PBEsol run on YRh2Zn4 (P42/mnm), (001) surface, 10.3 Å film finished: workfunction = 4.28 eV
BEEF-vdW run on BaInP, (100) film, about 8 Å thick (on the ordered crystal's own axes), with Sr for the outermost Ba (remark: doubtful) finished: workfunction = 3.86 eV
WC run on (101) Pt₂Ag₃ surface (I4/mmm), 8.3 Å film finished: workfunction = 4.79 eV
r2SCAN run on (10-10) BaCu₂Al surface (P6₃/mmc), 3.7 Å film (remark: doubtful) finished: workfunction = 3.57 eV
r2SCAN run on (100) Ti₂TaGe₂ surface (P4/mbm), 13.5 Å film finished: workfunction = 4.22 eV
v2-sregTM run on ScPt₂In, film, in (110) orientation,, about 7 Å thick, with Al for the outermost In (remark: doubtful) finished: workfunction = 4.36 eV
PBEsol run on ScGe, film, in (001) orientation,, about 10 Å thick, with Zr for the outermost Sc finished: workfunction = 3.56 eV
r2SCAN run on Ca3AgIn2 (P4/mmm), (110) surface, 13.1 Å film finished: workfunction = 3.22 eV
r2SCAN run on UNI, sheet (remark: doubtful) finished: workfunction = 4.46 eV
PBEsol run on (001) Hf₂Zr₂N₃ surface (C2/m), 10.8 Å film finished: workfunction = 3.58 eV
vdW-DF2 run on MnCo₄Ni₄, film, in (100) orientation,, about 11 Å thick (on the ordered crystal's own axes), with Fe for the outermost Ni finished: workfunction = 4.54 eV
HSE12s run on La6Ag5Al, (010) film, about 8 Å thick ({110} on the underlying cubic axes), with Zn for the outermost Ag finished: workfunction = 3.05 eV
PBEsol run on SrZn, (001) film, about 12 Å thick, with Hg for the outermost Zn finished: workfunction = 2.85 eV
BLYP run on (10-10) ZrPo surface (P6₃/mmc), 16.3 Å film finished: workfunction = 3.15 eV
r2SCAN run on LaAuCu2, (11-20) film, about 9 Å thick (on the ordered crystal's own axes), with Ag for the outermost Au finished: workfunction = 3.63 eV
r2SCAN run on (110) Pd₃AuZn₄ surface (P4/mmm), 8.2 Å film finished: workfunction = 4.64 eV
LDA run on NiCuAl2 (Fm-3m), (110) surface, 4.1 Å film finished: workfunction = 4.89 eV
r2SCAN run on MnIr5, (010) film, about 11 Å thick (remark: doubtful) finished: workfunction = 5.33 eV
r2SCAN run on (010) Hf₃P surface (Cmcm), 15.4 Å film finished: workfunction = 4.01 eV
r2SCAN run on (110) NpTe surface (Fm-3m), 10.8 Å film finished: workfunction = 3.04 eV
r2SCAN run on (010) NbCoAs surface (Pnma), 5.6 Å film finished: workfunction = 4.41 eV
r2SCAN run on (110) CaYAuAg surface (F-43m), 5.0 Å film finished: workfunction = 2.91 eV
r2SCAN run on Pd2Ag2Al (I4/mmm), (110) surface, 6.1 Å film finished: workfunction = 4.40 eV
HSE06 run on hR24-WB3 (R-3m), (10-10) surface, 6.0 Å film finished: workfunction = 5.43 eV
r2SCAN run on Ta₄WRu, film, in (110) orientation,, about 9 Å thick finished: workfunction = 4.64 eV
PBEsol run on Au₂InSn, film, in (11-20) orientation,, about 8 Å thick (on the ordered crystal's own axes), with Al for the outermost In finished: workfunction = 4.64 eV
PBEsol run on (11-20) Ta₂AlC surface (R3m), 7.7 Å film finished: workfunction = 3.75 eV
GAM run on (001) TiMnSb surface (P4/nmm), 18.1 Å film finished: workfunction = 3.44 eV
PBEsol run on (11-20) Ti₄SiC₂As surface (P-6m2), 7.7 Å film finished: workfunction = 3.80 eV
r2SCAN run on (110) Au₄Al₃ surface (I4/mmm), 12.2 Å film finished: workfunction = 4.69 eV
N12 run on (100) Sc₃Se₂S surface (Immm), 3.7 Å film finished: workfunction = 3.05 eV
PBEsol run on Pt₂NiCu₃, film, in (001) orientation,, about 11 Å thick (on the ordered crystal's own axes) finished: workfunction = 5.38 eV